With r²SCAN+rVV10, we obtain for the reaction Ru(PhEt)* + H2 → RuH(PhEt·H)* on amorphous Si3N4 with 4.3 NH2 and 4.3 NH per nm², carrying the product of Ru(PhEt)(Et-chd) → Ru(PhEt)* + Et-chd (1.16 nm² cell) (remark: its edge-sharing tetrahedra may be unusually reactive; one patch of a glass that a learned potential made; the path runs on past a lower product; the precursor's own reaction is doubtful; the reference surface relaxed to a lower form; the slab has a lower form; the surface rearranged as it relaxed) a d(H–C) of the new bond in the product of 1.09 Å and a d(Ru–H) of the new bond in the product of 1.68 Å.
With r²SCAN+rVV10, we obtain for the reaction Mo(C6H6)* + H2 → MoH(C6H6·H)* on AlN(0001), with NH2 on three in four of the top Al atoms and NH3 on the rest, carrying the product of Mo(C6H6)2 → Mo(C6H6)* + C6H6 (1.00 nm² cell) (remark: its electronic state is in doubt; the polar slab has an unscreened field; the precursor's own reaction is doubtful) a d(H–C) of the new bond in the product of 1.10 Å and a d(Mo–H) of the new bond in the product of 1.77 Å.
With r²SCAN+rVV10, we obtain for the reaction O-H* + Ru(PhEt)(Et-chd) → O-Ru(PhEt)(Et-chd·H)* (Ru(PhEt)(Et-chd) = (1-ethyl-1,4-cyclohexadiene)(ethylbenzene)ruthenium) on 4H-SiC(0001), with one OH on each top Si atom (0.98 nm² cell) (remark: on the hexagonally stacked one of this polytype's two terraces) a d(H–C) of the new bond in the product of 1.16 Å and a d(Ru–O) of the new bond in the product of 2.16 Å.
With r²SCAN+rVV10, we obtain for the reaction Si-H* + Mo(PhEt)2 → Si-Mo(PhEt)(PhEt·H)* (Mo(PhEt)2 = bis(ethylbenzene)molybdenum) on low-cristobalite SiO2(101) carrying 4.9 Si-H moieties per nm² (1.63 nm² cell) (remark: the path runs on past a lower product) a d(H–C) of the new bond in the product of 1.18 Å and a d(Mo–Si) of the new bond in the product of 2.64 Å.
Calculations on the reaction O-H* + Ru(tmm)(CO)3 → O-Ru(CO)3(tmm·H)* (Ru(tmm)(CO)3 = tricarbonyl(trimethylenemethane)ruthenium) on aminated m-HfO2(001) slab carrying bridge-bonded NH2 (3.8 nm⁻²) and bridge-bonded OH (3.8 nm⁻²) (1.06 nm² cell) with r²SCAN+rVV10 (remark: the slab has a lower form) yield a d(H–C) of the new bond in the product of 1.10 Å and a d(Ru–O) of the new bond in the product of 2.13 Å.
Calculations on the reaction O-H* + Ru(C6H6)(chd) → O-Ru(C6H6)(chd·H)* (Ru(C6H6)(chd) = (benzene)(1,3-cyclohexadiene)ruthenium) on hydroxylated ZrO2(-111) in the monoclinic phase, with 4.5 bridging OH/nm² (1.33 nm² cell) with r²SCAN+rVV10 yield a d(H–C) of the new bond in the product of 1.09 Å and a d(Ru–O) of the new bond in the product of 2.29 Å.
Calculations on the reaction Ru(cymene)(C6H7)* + H2 → RuH(C6H7)(cymene·H)* on Cu2O(100) with 5.6 bridging OH per nm² (a model of copper's native oxide), carrying the product of Ru(cymene)(chd) → C16H21Ru* + H* (by C-H scission, and then H2O leaves to the gas, taking the surface's OH with it) (1.43 nm² cell) with r²SCAN+rVV10 (remark: the precursor's own reaction is doubtful) yield a d(H–C) of the new bond in the product of 1.27 Å and a d(Ru–H) of the new bond in the product of 1.64 Å.
Calculations on the reaction Ge-H* + Ru(dmbd)(CO)3 → Ge-Ru(CO)3(dmbd·H)* (Ru(dmbd)(CO)3 = tricarbonyl(2,3-dimethylbutadiene)ruthenium) on Si0.5Ge0.5(100)-(2×1), with one H on each dimer atom (1.22 nm² cell) with r²SCAN+rVV10 (remark: one random arrangement of the alloy) yield a d(H–C) of the new bond in the product of 1.13 Å and a d(Ru–Ge) of the new bond in the product of 2.59 Å.
Calculations on the reaction O-H* + Ru(PhEt)(Et-chd) → O-Ru(Et-chd)(PhEt·H)* (Ru(PhEt)(Et-chd) = (1-ethyl-1,4-cyclohexadiene)(ethylbenzene)ruthenium) on amorphous MoO3 with 4.1 × 10¹⁴ OH/cm² (model of Mo native oxide) (1.46 nm² cell) with r²SCAN+rVV10 (remark: one patch of a glass that a learned potential made) yield a d(H–C) of the new bond in the product of 1.10 Å and a d(Ru–O) of the new bond in the product of 1.99 Å.
With r²SCAN+rVV10, we obtain for the reaction O-H* + Ru(cymene)(chd) → O-Ru(chd)(cymene·H)* (Ru(cymene)(chd) = (1,3-cyclohexadiene)(p-cymene)ruthenium) on wurtzite-structure (B4) CoO(0001) with 5.7 bridging OH per nm², standing in for the native oxide of cobalt (1.40 nm² cell) a d(H–C) of the new bond in the product of 1.09 Å and a d(Ru–O) of the new bond in the product of 2.12 Å.
With r²SCAN+rVV10, we obtain for the reaction Si-H* + Ru(dmbd)(CO)3 → Si-Ru(CO)3(dmbd·H)* (Ru(dmbd)(CO)3 = tricarbonyl(2,3-dimethylbutadiene)ruthenium) on dimerized Si(100)-(2×1) slab bearing one NH2 per dimer along one side of the row and one H per dimer along the other (1.18 nm² cell) a d(H–C) of the new bond in the product of 1.13 Å and a d(Ru–Si) of the new bond in the product of 2.56 Å.